{"formula": "α-cristobalite SiO2(101) with 4.9 single silanols per nm²", "case": "etch step (*O)2ZrF2 + HF(g) → (*O)ZrF3···*OH (HF adding across the Zr-O back bond; once the site has reacted with 1 HF; Zr in place of the reacting Si atom; the site also has a dative bond to *OH), 1.63 nm² cell", "xc": "RPBE//r2SCAN+rVV10", "remark": "r2SCAN+rVV10 missed its lab check on barriers", "intrinsic activation energy (relative to the adsorbed reactant) [eV]": 0.11, "relative energy of the transition state, with the separated reactants as zero [eV]": -0.02, "reverse barrier [eV]": 0.31}